First-principles data

Within r2SCAN, InTlF3 (0 1 0) (space group C2/m) (6.5 Å film) is found to have an electron affinity of 3.3 eV.